First-principles data

r²SCAN+rVV10//rev-vdW-DF2 predicts that BH* on Mo(111) (slab area 1.2 × 10⁻¹⁴ cm² per cell) (remark: at best metastable in rev-vdW-DF2; a forced packing, past saturation) has an average formation energy per adsorbate at a coverage of 23.3 nm⁻², relative to gas-phase BH<sub>3</sub> and H<sub>2</sub> of -1.42 eV.
HSE06-D3(BJ)//r²SCAN+rVV10 with a CCSD(T) cluster correction predicts that the reaction SiH2Cl2(g) → SiHCl2* + H* (dissociative adsorption) at the two atoms of one dimer (bare Si and bare Si) on otherwise bromine-terminated Si(001) 2x1 surface (slab model with a 2.36 nm² lateral cell) (remark: not checked against measurements) has a reactant adsorption energy (negative if bound) of -0.70 eV and a ΔE<sub>rxn</sub> from the separated reactants to the product of -2.25 eV.
HISS predicts that the O<sub>2</sub> interstitial in amorphous InGaZnO<sub>4</sub> with a low mass density of 5.24 g cm⁻³ (mean over sites beside voids) (remark: a learned potential made the glass; not checked against measurements, and a related check on crystals missed) has an effective correlation energy U_eff of 0.02 eV.
RPA@PBEsol//r²SCAN+rVV10 gives AlMe2Cl adsorbed on hydroxylated β-Ga2O3(010), with 5.8 terminal OH and 5.8 bridging OH per nm² (non-dissociative adsorption, θ = 0.73 nm⁻²) (remark: not checked against measurements; counts from the monomer, though the vapour can be largely dimers) an adsorption energy, defined as E(adsorbate/surface) − E(surface) − E(free adsorbate) of -1.78 eV.
transition-state theory on rev-vdW-DF2//r²SCAN+rVV10 predicts that MoCl5 adsorbed on a full inhibitor layer of butanethiol (bound by BuSH + OH* → C4H9S* + H2O; 4.1 per nm²) on amorphous WO<sub>3</sub>, OH coverage 4.1 nm⁻² (native WOx model) (cell footprint 1.46 nm², gas pressure set to 10 Pa) (remark: not checked against measurements; one patch of a glass that a learned potential made; with estimated vibrations) has a log10 of the equilibrium site occupancy (fraction of sites) by the intact molecule at 400 °C, neglecting reactions of -9.4.
r2SCAN meta-GGA predicts that an In atom (bonded to 5 O and 1 H; to 6 O without the defect; 2.08 Å from the defect) at an O vacancy holding one H (charge +1; as H on metal; the missing O was bonded to 3 In and 1 Zn; nearest metals Zn at 1.9 Å, In at 2.2 Å, In at 2.4 Å, In at 2.6 Å and In at 3.5 Å) in amorphous phase of In-Ga-Zn-O with 2:1:1 cation stoichiometry (remark: such values missed their lab check, which had only other elements; a learned potential made the glass) has a ¹¹⁵In nuclear quadrupole coupling constant (C_Q) of -232 MHz and an electric field gradient asymmetry parameter of 0.60.
transition-state theory with Eckart tunneling on ωB97M-V//ωB97X-D3(BJ) predicts that the gas-phase reaction HfI4 + Si(NH2)4 → Hf(NHSi(NH2)3)I3 + HI (second reactant: a molecular model of an amino group; surface modeled: silicon nitride) (remark: not checked against measurements; the pair has a much lower bound form, so the molecule may stay on the site instead; another of the model's groups binds in the highest saddle, which may lie too low; overstated, as the saddle lies below the reactants; the pair may be trapped as a complex) has a log₁₀[k<sub>∞</sub>(100 °C)/(cm³ molec⁻¹ s⁻¹)] of -12.3, a log₁₀[k<sub>∞</sub>(200 °C)/(cm³ molec⁻¹ s⁻¹)] of -12.8, a log₁₀[k<sub>∞</sub>(300 °C)/(cm³ molec⁻¹ s⁻¹)] of -13.2 and a log₁₀[k<sub>∞</sub>(400 °C)/(cm³ molec⁻¹ s⁻¹)] of -13.4.
ωB97M-V//ωB97X-D3(BJ) gives gaseous Sb(SH)⁺ (cation of: (sulfanyl)antimony) a spin multiplicity of the ground state of 2.
LAK on r²SCAN geometries predicts that an O atom (bonded to 1 Ga and 2 Zn; 2.96 Å from the defect) at an O vacancy holding one H (charge -1; as H on metal; the missing O was bonded to 1 Ga and 2 Zn; nearest metals Ga at 1.8 Å, Zn at 2.0 Å, Zn at 2.6 Å, Zn at 3.2 Å and Zn at 3.7 Å) in amorphous In-Ga-Zn oxide (In:Ga:Zn = 1:1:2) (remark: such values missed their lab check; a learned potential made the glass; it may ionize in a larger cell; metals trap two of the electrons, and in HSE06 such forms are almost never as stable as charge +1; includes a lasting rearrangement of the glass) has a ¹⁷O NMR quadrupolar coupling parameter C_Q of 4.42 MHz.
HSE06 + Boltzmann transport with a constant mean free path predicts that Zr<sub>2</sub>PdH<sub>2</sub> (I4/mmm, #139) (crystal structure from r2SCAN) (remark: the same calculation in r2SCAN missed its lab check) has an ordinary R<sub>H</sub> at 295 K (H ∥ a, low-field limit, negative if electron-like) of -1.19 ×10⁻¹⁰ m³/C, a low-field ordinary Hall coefficient R<sub>H</sub> at 295 K for B ∥ c of 0.285 ×10⁻¹⁰ m³/C and an orientation-averaged normal Hall coefficient at 295 K (low field, negative for n-type conduction) of -0.696 ×10⁻¹⁰ m³/C.
DFT (PBEsol) predicts that Sc-doped wurtzite GaN with Sc on 50% of cation sites ((0001) film, ε<sub>xx</sub> = ε<sub>yy</sub> = -1%, single SQS cell (Ga<sub>24</sub>Sc<sub>24</sub>N<sub>48</sub>), single ferroelectric domain) (remark: the same calculation in r2SCAN+rVV10 missed its lab check) has a piezoelectric charge constant d<sub>33</sub>,f of a clamped film, perpendicular to the film plane of 13.44 pm/V.
LAK ΔSCF on r²SCAN geometries gives a Zn atom (neighbours O at 1.93, 1.96, 2.02 and 2.12 Å; nearest metal Zn at 3.10 Å; 2.3 Å from the defect) at an O vacancy (charge +2; the missing O was bonded to 2 In and 2 Zn; nearest metals In at 2.0 Å, Zn at 2.3 Å, Zn at 2.3 Å, In at 3.0 Å and Zn at 3.4 Å) in amorphous In-Ga-Zn oxide (In:Ga:Zn = 3:1:1) (remark: not checked against measurements; a learned potential made the glass; includes a lasting rearrangement of the glass; without the cell's charged background, about 0.2 eV higher per unit of positive charge) a ΔE<sub>B</sub>(Zn 2p) with respect to the pristine-film Zn average of 0.79 eV.
HSE06 on r²SCAN+rVV10 geometries gives layered hexagonal (held flat) Al0.67Sc0.33N with Hf on 18.8% of the cation sites and compensating vacancies on 6.25% of the cation sites (stress-free, one quasi-random Al20Sc16Hf9N48 cell) (remark: this method missed its lab check) a calculated energy band gap (counting any defect levels) of 2.43 eV.
r2SCAN meta-GGA predicts that an O atom (bonded to 4 In; 2.79 Å from the defect) at interstitial H (charge +1; as a hydroxyl; nearest metals In at 2.5 Å, In at 2.6 Å, In at 2.7 Å, In at 2.9 Å and In at 3.0 Å) in amorphous In-Zn-O with In:Zn = 5:1 (remark: such values missed their lab check; a learned potential made the glass; the sign means little, as η is near 1) has a ¹⁷O NMR quadrupolar coupling parameter C_Q of 1.71 MHz and an electric field gradient asymmetry parameter of 0.92.
r²SCAN with semicore states gives an O atom (bonded to 3 In at 2.12 to 2.21 Å) in amorphous phase of In-Ga-Zn-O with 4:2:3 cation stoichiometry (sample 6, generated by quenching, no defect introduced) (remark: such values missed their lab check; a learned potential made the glass) a ¹⁷O NMR quadrupolar coupling parameter C_Q of 4.09 MHz.
RPBE on rescaled PBEsol geometries gives brittle cleavage along a (110) sheet of Ge solutes occupying Fe lattice sites in iron (Im-3m, #229) (4.55 Ge atoms/nm² (1 per 4 primitive surface cells), charge-neutral supercell, cleaved between atomic layers 1.97 Å apart) (remark: not checked against measurements) a relaxed W<sub>sep</sub> (total for the two surfaces) of 3.65 J m-2.
ωB97M-V//ωB97X-D3(BJ) gives the gas-phase ligand exchange Pt(MeCp)(CH3)3 + Si2H6 → PtH(MeCp)(CH3)2 + CH3SiH2SiH3 (remark: not checked against measurements) a ΔH<sub>rxn</sub> at 298 K of -54.6 kJ mol⁻¹, a ΔG<sub>rxn</sub> (100 °C, 1 bar) of -60.7 kJ mol⁻¹, a ΔG<sub>rxn</sub> (200 °C, 1 bar) of -62.6 kJ mol⁻¹, a ΔG<sub>rxn</sub> (300 °C, 1 bar) of -64.5 kJ mol⁻¹ and a ΔG<sub>rxn</sub> (400 °C, 1 bar) of -66.5 kJ mol⁻¹.
r²SCAN on r²SCAN+rVV10 geometries predicts that a surface Y atom (bonded to 5 O, and to Cl of the adsorbate; 1.1 Å below the adsorbate-free surface's top heavy atom) beside reacted MoO2Cl2 (split into ClMoO2 (on O and Y) and Cl (on Y)) on adsorbate-free Y<sub>2</sub>O<sub>3</sub>(111) in the bixbyite structure (adsorption density 0.52 nm⁻²) (remark: other products may be lower) has an atoms-in-molecules (AIM) charge on Y in the ground state of 2.20 e and a final-state partial charge on Y from Bader analysis, including the charge of the core hole of 2.49 e.
DFT (PBEsol) gives the band of the symmetric N-H stretch of weakly hydrogen-bonded NH2 bonded to Si (the lower in wavenumber of 2 such; 2 modes per cell) at the reacting site after the step N-H* + MoCl5 → N-MoCl4* + HCl on β-Si<sub>3</sub>N<sub>4</sub>(0001) with 6.0 NH<sub>2</sub>/nm² and 6.0 NH/nm² (computational cell 1.5 nm² in area) (remark: the product may have lower forms) a d<sub>avg</sub> of the bonds involved in the stretching mode of 1.028 angstrom.
RPBE//PBE0-D3(BJ) predicts that the gas-phase reaction Mo2O2F8 → 2 MoOF4 (remark: not checked against measurements) has a dissociation enthalpy (T = 298 K) of -8.5 kJ mol⁻¹.
r²SCAN-D4//ωB97X-D3(BJ) gives the gas-phase ion-pair formation e⁻ + SO2I2 → SOI2⁺ (rearranged) + O⁻ + e⁻ (remark: not checked against measurements) a thermochemical onset at 0 K of 11.72 eV.
r2SCAN meta-GGA gives Pd in an interstitial position in sapphire (alumina) a distance between Pd and its nearest neighbor O in the +2 charge state of 2.09 angstrom, a distance between Pd and its nearest neighbor O in the +1 charge state of 2.07 angstrom, a distance between Pd and its nearest neighbor O in the 0 charge state of 2.04 angstrom and a distance between Pd and its nearest neighbor Al in the -2 charge state of 2.18 angstrom.
r²SCAN+rVV10 gives a surface Si atom (bonded to 2 Si and 4 Ti, and to O and Mo of the adsorbate; 0.2 Å below the adsorbate-free surface's top heavy atom) beside reacted MoO2Cl2 (split into ClMoO2 (on Si and Ti) and Cl (on Ti)) on bare C54-TiSi2(001) (coverage 0.64 per nm²) (remark: the thin slab distorts; the surface is metastable, as it has a lower form; other products may be lower) a smallest bond length d(Si–Si) of 2.42 angstrom, a maximum Si–Si bond length of 2.56 angstrom, a minimum bond distance r<sub>min</sub>(Si–Ti) of 2.52 angstrom, a longest Si–Ti bond length of 3.08 angstrom, a surface–adsorbate Si–O bond length of 1.85 angstrom and a surface–adsorbate Si–Mo bond length of 2.34 angstrom.
ωB97M-V//ωB97X-D3(BJ) gives the gas-phase protolysis Ru(CH3)Cp(CO)2 + CH3OH → Ru(CH3O)Cp(CO)2 + CH4 a κ<sub>Eckart</sub> (highest TS, 100 °C) of 2.1, a κ<sub>Eckart</sub> (highest TS, 200 °C) of 1.6, a κ<sub>Eckart</sub> (highest TS, 300 °C) of 1.3 and a κ<sub>Eckart</sub> (highest TS, 400 °C) of 1.2.
ωB97M-V/SMD//B3LYP-D4 with 12 explicit outer waters plus a DLPNO-CCSD(T) correction found without them gives the aqueous equilibrium [Ti(H3SiO4)(OH)3(H2O)2] ⇌ [TiO(H3SiO4)(OH)2]⁻ + 2 H2O + H⁺ (ligand, in any protonation state: silicate) (remark: the same calculation in ωB97M-V/SMD missed its lab check; the method's mean absolute error on like measurements is 1.9 log units) a pK_a at 25 °C of 0.9.
r2SCAN meta-GGA gives an In atom (with a share of the trapped electrons; neighbours O at 2.16, 2.16, 2.21, 2.29 and 2.29 Å; nearest metal In at 2.96 Å; 1.89 Å from the defect) at an O vacancy (charge 0; the missing O was bonded to 2 In and 1 Ga; nearest metals In at 1.7 Å, In at 1.9 Å, Ga at 2.3 Å, In at 3.3 Å and In at 3.7 Å) in amorphous phase of In-Ga-Zn-O with 3:1:2 cation stoichiometry (remark: not checked against measurements; a learned potential made the glass; it may ionize in a larger cell; with the core hole its sign may differ) an initial-state In 1s binding energy relative to the average for indium in the defect-free film of -0.20 eV and an initial-state indium 1s core-electron binding energy minus that of the same atom without the defect of 0.31 eV.
r²SCAN+rVV10//rev-vdW-DF2 gives the reaction SiHI3* → SiI3* + H* on Si-terminated TaSi2(10-12) (remark: the same calculation in rev-vdW-DF2 missed its lab check) an activation barrier relative to the adsorbed reactant of 0.17 eV and an apparent activation energy relative to the gas-phase reactant of -0.47 eV.
optB88-vdW//rev-vdW-DF2 gives the elementary step SiHCH3* + * → SiCH3* + H* on W(110) (remark: the same calculation in rev-vdW-DF2 missed its lab check) an activation barrier relative to the adsorbed reactant of 0.04 eV.
DD-r²SCAN predicts that an In atom occupying a Hf lattice site in baddeleyite-type hafnium oxide (spin-polarized, total moment 1 μB at charge state 0 and 0 μB at charge state -1) (remark: the same atoms are lower as another defect; from an extrapolated curve; such values missed their lab check) has a reorganization energy in charge state 0, from the optimized geometry of charge state -1 of 1.08 eV and a Huang-Rhys parameter for charge state 0, from the relaxed geometry of charge state -1 of 32.
CCSD(T)//PBE0-D3(BJ) gives the gas-phase reaction Al(N(CH3)2)2(CH3O) → Al(N(CH3)2)2 + CH3O (remark: not checked against measurements) an enthalpy of reaction at 298 K of 482.8 kJ mol⁻¹.
LC-ωPBE-D3(BJ)/SMD//B3LYP-D4 gives Si–O scission by HF<sub>2</sub>⁻(aq) in SiF<sub>3</sub>-OPO(OH)<sub>2</sub> (PSG cluster model) (3 extra explicit H2O, [etchant] = 1 M, associative pathway) (remark: this method missed its lab check; the change with temperature is unreliable) a log10 of the per-bond transition state theory rate in s⁻¹ at 80 °C in 1 M etchant of 7.6.
PBEsol + Boltzmann transport with electron-phonon scattering gives Li<sub>3</sub>Au (Fm-3m, #225) (remark: the same calculation in r2SCAN missed its lab check on Hall coefficients for a constant mean free path; the lattice has imaginary phonons at 295 K in one or more functionals; the phonons aren't converged) an ordinary Hall coefficient for ω<sub>cτ</sub> ≪ 1 at 295 K (R<sub>H</sub> < 0 for electrons) of 1.90 ×10⁻¹⁰ m³/C and a lattice-scattering-limited Hall mobility at 295 K of 8.4 cm²/Vs.